Calculated properties

the Co-doped Σ9 (221)[1-10] symmetric tilt grain boundary in fcc Rh (substituting for Rh, 1.15 solute atoms per nm²) was studied in r²SCAN, where its shortest Co-Rh distance equals 2.42 Å, its Bader charge of the Co solute equals 0.42 e, its expansion normal to the boundary, relative to the clean one equals -0.04 Å and its magnetic moment of the Co solute equals 2.13 μB.